First-principles data

| Crystal | Space group | Case | Method | Remark | Electron work function [eV] |
|---|---|---|---|---|---|
| Co | - | (10-10) film, about 11 Å thick | DFT-PBEsol | - | 4.84 |
| zirconium vanadium nitride (ZrV2N3) | P-3m1 | (10-10) surface plane, 10.4 Å film | DFT-PBE | - | 4.37 |
| MnFeP2Te6 | R3 | sheet, 1 layer | DFT (LDA) | doubtful | 4.81 |
| Bi | - | (11-20) film, about 12 Å thick, with Sn for the outermost Bi | DFT-HSE06 | doubtful: this k-mesh is coarse for a metal | 3.96 |